DFT results

amorphous Al2O3 with 7.2 F per nm², reaction Al* + F* + HCOOH(g) → Al(HCOO)* + HF(g) at a top Al atom (originally bonded to 2 O and 2 F), 1.11 nm² cell
functional: r²SCAN+rVV10
remark: not checked against measurements; one patch of a glass that a learned potential made; the surface is metastable, as it has a lower form
ΔE_rxn for the ligand-uptake step: -0.26 eV